Simulation summary

Ir₂Sb₅O₁₂ (C2/m) by MS1 (remark: doubtful: the average over energy may be far from the value at the Fermi level itself, and can even change the other way) -> density of states N(E) averaged over approximately E_F ± 0.4 eV 0.201 states/eV per atom
RhNiCu₂Al₄ intermetallic (Imma) by r²SCAN -> density of states N(E) averaged over approximately E_F ± 0.4 eV 0.290 states/eV per atom, energy per atom referenced to the Amm2 atomic arrangement 0.048 meV/atom
copper zinc titanium telluride Cu₂ZnTiTe₄ (Aem2) by r²SCAN -> density of states N(E) averaged over approximately E_F ± 0.4 eV 0.450 states/eV per atom, spin polarization near E_F 36.88 %, maximum local spin moment 0.274 μ_B
BaMgAu₂Zn intermetallic (F222), I-4m2 site ordering by optB88-vdW -> density of states N(E) averaged over approximately E_F ± 0.4 eV 0.446 states/eV per atom
Ti2RhNiAg2Al2 (P4mm) by HSE -> density of states N(E) averaged over approximately E_F ± 0.4 eV 0.322 states/eV per atom
hafnium tungsten nitride HfWN₂ (P-6), +0.8% biaxial strain parallel to (10-10) by r²SCAN -> density of states N(E) averaged over approximately E_F ± 0.4 eV 0.161 states/eV per atom, E_strain 2.648 meV/atom, mean in-plane stress σ_∥ (positive = tensile) 4.716 GPa
NbWSSe₃ (C2/m) by rev-vdW-DF2 -> density of states N(E) averaged over approximately E_F ± 0.4 eV 0.582 states/eV per atom
Cu₄In₃Bi intermetallic (Cm) by HSE -> density of states N(E) averaged over approximately E_F ± 0.4 eV 0.288 states/eV per atom
AlIn₂N₂P (P3m1) by HSE -> density of states N(E) averaged over approximately E_F ± 0.4 eV 0.034 states/eV per atom
CrCu₂SiSe₄ (Pmn2₁), +2.4% biaxial strain parallel to (100) by GGA-PBEsol -> density of states N(E) averaged over approximately E_F ± 0.4 eV 0.401 states/eV per atom, spin polarization near E_F 96.71 %, maximum local spin moment 3.343 μ_B, E_strain 6.875 meV/atom, mean in-plane stress σ_∥ (positive = tensile) 2.236 GPa
zirconium tin titanium telluride Zr₂SnTiTe₈ (C2/m) by HSE06+D3(BJ) -> density of states N(E) averaged over approximately E_F ± 0.4 eV 0.247 states/eV per atom
Pt₃VSe₄Te₄ (P3m1), ferromagnetically ordered by vdW-DF2 -> density of states N(E) averaged over approximately E_F ± 0.4 eV 0.450 states/eV per atom, spin polarization near E_F 39.06 %, maximum local spin moment 1.809 μ_B